According to HSE06 ΔSCF on r2SCAN+rVV10 geometries, a Sb atom (in C6H18ClSb2Si2; bonded to 2 Si and Sb) of the adsorbed product of the step O-SbCl2* + Sb(SiMe3)3 → O-SbCl(Sb(SiMe3)2)* + SiMe3Cl (earlier: SbCl3 binds at O-H and loses Cl as HCl) on α-cristobalite SiO2(101) with 4.9 single silanols per nm² (coverage 0.61 per nm²) (remark: its lab check passed, but had no case like this; its calibration, in a metal, may not carry over; the product may have lower forms; less sure, as electrons probably drifted into a level that the hole pulls down) has a binding energy Eb of the antimony 3d5/2 level with respect to the vacuum level of the surface without adsorbates (calibrated to one measured line) of 533.30 eV.